Computed values

Compound; Space group; Method; Result
rhodium bismuth antimonide Rh₄BiSb₁₂; #204; DFT (r2SCAN); "Im ε_inter at ħω = 3 eV 27; Im ε_inter at ħω = 5 eV 8.5"
Cs₂TcI₄Br₂; #12; r2SCAN+rVV10; E_f -1.08 eV atom⁻¹